Calculated properties

Formula, Symmetry, Functional, Remark, Result
LiIrIn2, Fm-3m, r2SCAN, not checked against measurements, open-sheet share of the Fermi surface area 86 %; closed hole pocket share of the Fermi surface area 14 %
A15 Mo3Sn, Pm-3n, r2SCAN, not checked against measurements, open-sheet share of the Fermi surface area 76 %; closed hole pocket share of the Fermi surface area 16 %; closed electron pocket share of the Fermi surface area 7 %
Mg2Rh intermetallic, "I4/mmm, no. 139", r2SCAN, not checked against measurements, open-sheet share of the Fermi surface area 97 %; closed hole pocket share of the Fermi surface area 3 %
yttrium rhodium germanide (Y2Rh3Ge), "R-3m, no. 166", r2SCAN, not checked against measurements, open-sheet share of the Fermi surface area 77 %; closed electron pocket share of the Fermi surface area 12 %; closed hole pocket share of the Fermi surface area 10 %